Calculations on orthorhombic Hg3Mg2S5 (Imm2) with SevenNet-l3i5 (machine-learned potential) yield a polycrystalline shear modulus in the Voigt-Reuss-Hill approximation of 14.99 GPa, a modulus of elasticity (Hill average) of 40.62 GPa, a Poisson's ratio from the Hill-averaged bulk and shear moduli of 0.355, a longitudinal wave speed c_L in a polycrystal of 3.552 km s⁻¹, a speed of sound (shear waves, polycrystal) of 1.685 km s⁻¹ and a Debye temperature Θ_D from the average sound velocity of 191.8 K.
With DFT-r2SCAN, we obtain for orthorhombic Ga3Al3N4As2 (Amm2) (at 5 GPa) an electronic density of states near the Fermi level (within about 0.4 eV) of 0.203 states/eV per atom.
With r2SCAN+rVV10, we obtain for rhombohedral PtTe (R-3m) (-1% biaxial strain in the (0001) plane) an electronic density of states near the Fermi level (within about 0.2 eV) of 0.456 states/eV per atom and a mean magnitude of the group velocity on the Fermi surface of 8.698 10⁵ m/s.
Calculations on ferroelectric lithium niobate (R3c) (-0.5% uniaxial strain along [1-100]) with DFT-PBE yield a computed direct band gap of 3.532 eV. Measurements on unstrained LiNbO3 (R3c) find a smallest direct gap of 4.3 eV (single crystal, 298 K, direct transition).
With MACE-MPA-0 (machine-learned potential), we obtain for monoclinic Na2H2BiI (Pm) (remark: doubtful: it relaxed to a cell whose proportions differ from the given one's by over 8%) a lowest zone-center optical phonon frequency (negative if imaginary) of -731.9 1/cm.
Calculations on tetragonal CuMnAs (P4/nmm) (+3% biaxial strain in the (001) plane) with MACE-MPA-0 (machine-learned potential) yield an energy difference ΔE with respect to the unstrained lattice of 5.914 meV/atom and a direction-averaged in-plane stress σ_ip (positive for tension) of 2.224 GPa.
With HSE06@PBE, we obtain for Li8SnO6 (P63cm) a computed band gap E_g of 4.1 eV.
Calculations on trigonal WHf2SiC4 (P3m1) (at 6 GPa) with rSCAN yield a computed band gap E_g of 0.0 eV.
With MACE-MPA-0 (machine-learned potential), we obtain for rhombohedral ZnCoTe2 (R3m) (-1.5% uniaxial strain along [1-100]) an energy difference ΔE with respect to the unstrained lattice of 0.783 meV/atom and an applied uniaxial stress (σ > 0 for tension) of -0.627 GPa.
Calculations on tetragonal YSc2N3 (I4/mmm) with AM05 (remark: doubtful: it includes the strain energy of another functional's geometry) yield a formation energy per atom of -2.0 eV per atom.
With PET-OMat-S (machine-learned potential), we obtain for AlB2As3 (P-6m2) (remark: doubtful: it includes the strain energy of another functional's geometry) a formation energy per atom of 0.3 eV per atom.
Calculations on chalcopyrite zinc silicon arsenide (-2% biaxial strain in the (100) plane) with PET-MAD-S 1.6 (machine-learned potential) yield a mean atomic volume of 21 A^3/atom.
Calculations on cubic InLiCs2Br6 (Fm-3m) with DFT-PBEsol yield a computed band gap E_g of 1.5 eV.
With DFT-PBEsol, we obtain for AuCu9In2 (P3m1) a computed band gap E_g of 0.0 eV.
With DFT-PBE, we obtain for cubic Pt7Li (Fm-3m) a formation energy per atom of -0.3 eV per atom.
With DFT-r2SCAN, we obtain for cubic ZnNi2C (Fm-3m) a mean atomic volume of 10 A^3/atom.